Computed values

| compound | space group | theory | result |
|---|---|---|---|
| NiAuZn2 | P4/mmm | r2SCAN | EFG Vzz (Au) -3.28 ×10²¹ V/m²; gold electric field gradient (EFG) asymmetry parameter 0.06 |
| Y2RhIr3Ge4 | P-4m2 | r2SCAN | EFG Vzz (Rh) 2.16 ×10²¹ V/m² |